Calculated properties

GaAs, Au_Ga center, charge +1, spin 3/2, about C3v symmetry, nucleus: As with 4 Ga at 2.45 to 2.46 Å, 6.19 Å from the atom with the most spin, mean of 6 alike / r2SCAN on HSE06 geometries (remark: the ground state is unsure; the isotropic part lacks core polarization; in a test radical the isotropic part was over 25% off the all-electron value) / isotropic part of the ⁷⁵As hyperfine interaction 6.15 MHz / axial component T of the As-75 hyperfine tensor (A∥ = a_iso + 2T) 5.62 MHz